## tetragonal PtPdNi6 (space group P4/mmm), In incorporated on the Pd sublattice, 1 out of 4
r²SCAN results
lattice constant a: 3.630 Å
lattice constant c: 7.262 Å
mean distance from the doped site to its 12 nearest neighbours: 2.600 Å
change in volume per atom: 1.170 %

## tetragonal La2Pt4ZnGa3 (space group P-4m2), neutral antisite Pt on the La sublattice, 30-atom cell, μ_i = μ_i(pure element)
HSE06 results
remark: doubtful: it includes the strain energy of another functional's geometry
formation energy: 3.16 eV

## BiAlTe3 (space group P21/m), (010) surface, 4.1 Å film
PET-MAD-S 1.6 (machine-learned potential) results
surface energy: 0.16 J/m²

## rhombohedral InGa5P6 (space group R3)
r²SCAN results
lattice constant a: 6.748 Å
lattice constant c: 19.26 Å